Simulation summary

ordered Ta0.25Nb0.75Se2, two-dimensional (2D) nanosheet by GGA-PBEsol -> work function φ 5.55 eV
La2O2Bi2Se3S, two-dimensional (2D) nanosheet by r²SCAN -> calculated electronic band gap 0.98 eV
CuAu-ordered Al0.5Ga0.5N (P-4m2, #115) by CHGNet 0.3.0 (machine-learned potential) -> energy relative to the composition-weighted average of GaN and AlN in their F-43m forms -16.51 meV per atom
tetragonal ordered InAs0.2Sb0.8 (I-4m2, #119), (100) surface, 4.7 Å film by GGA-PBE -> ionization energy 4.81 eV
CsCl-type CsI (Pm-3m, #221), (110) surface, 19.1 Å film by PBE0@PBE -> calculated min. direct gap 5.197 eV; vs experimental value: bulk CsI (Pm-3m): band gap 6.2 eV
cubic Co (Fd-3m, #227), (111) surface, 13.2 Å film by GGA-PBE -> density of states N(E) averaged over approximately E_F ± 0.2 eV 1.206 states/eV per atom, spin polarization near E_F -72.10 %, highest spin magnetic moment among all atomic sites 1.829 Bohr magnetons
monoclinic CoCdSb2S2 (Pm, #6) by rev-vdW-DF2 -> density of states N(E) averaged over approximately E_F ± 0.4 eV 0.329 states/eV per atom
2H-SnS2, two-dimensional (2D) nanosheet, 1 layer by PBE+D2 (remark: doubtful: it includes the strain energy of another functional's geometry) -> ΔE_f -0.43 eV per atom